1. LaC6 in P63/mmc: r²SCAN+rVV10 shear modulus 120 GPa, Young's modulus 298 GPa
2. GaPdRh in Pnma: r2SCAN bulk modulus 194 GPa
3. TaSc2S6 in C2/m: r²SCAN+D4 calculated band gap 0.00 eV
4. Ir4Mn5NaAs in P4/nmm: r2SCAN volume 15.1 Å³/atom
5. Sc2Mn2SiO12 in P-1: HSE06 calculated band gap 0.97 eV
6. In2AlSb3 in I-4m2: G0W0 with spin-orbit coupling calculated band gap 0.75 eV
7. ordered PtSb0.5As1.5 in P21: r²SCAN+rVV10 volume 19.1 Å³/atom
8. AuBiO2 in P21/m: r2SCAN calculated least direct gap 1.90 eV
9. Ti3GeO8 in P-4m2: r2SCAN volume 11.2 Å³/atom
10. BaLa5Sb2Te4 in P4/mmm: r²SCAN+rVV10 calculated band gap 0.00 eV
11. MgGa3Ru4B8O24 in R-3: r2SCAN volume 8.9 Å³/atom
12. Fe5Cs4Ge4Si3O24 in P-1: r²SCAN+U calculated least direct gap 0.77 eV
13. P2O5 in P321: r2SCAN energy of formation -2.03 eV/atom; vs measured: P4O10 (hexagonal, R3c): formation enthalpy -2984 kJ/mol, or -2.2091 eV/atom (298.15 K, relative to white P)
14. Ni6PtGe in P4/mmm, interstitial H: r2SCAN change of the cell's net moment with one H atom added -0.99 μB, net moment lost on adding one H atom 0.99 μB
15. CaMgTe2 in Fd-3m: r²SCAN+rVV10 net moment 0.00 μB/atom
16. Mg2SrP2 in P-3m1, (01-11) surface: r2SCAN ionization energy 3.93 eV
17. Mn2Co4Cu3CsO12 in P-1: r²SCAN+U calculated band gap 1.71 eV
18. Al4CuP7 in I41/a: r²SCAN+rVV10 density 2.68 g/cm³, energy above competing phases 116 meV/atom, cohesive energy 4.08 eV/atom
19. GeSb2Se4 in R3m: HSE06 calculated band gap 0.31 eV
20. SnPdTe4 in P2/m: r²SCAN+rVV10 energy of formation -0.25 eV/atom
21. NbSe2I2 in C2/m: r²SCAN+rVV10 volume 30.3 Å³/atom
22. Mn2Sc3AlO8 in P4332: r²SCAN+U volume 11.7 Å³/atom
23. NiGe2 in Pnnm, (101) surface, no spin: r2SCAN work function 4.58 eV
24. Pb3Hg in Pm-3m, (2 1 1) surface: r2SCAN surface energy 0.36 J/m2